Simulation summary

Formula	Case	Functional	Remark	Barrier to diffuse 10 Å from its lowest-energy site [eV]
interstitial Ge in PSG, P/Si = 0.125	charge state 0, averaged over cells	PBEsol on r²SCAN geometries	not checked against measurements; the glass is a bond-switching model; a lower path may be missing	2.26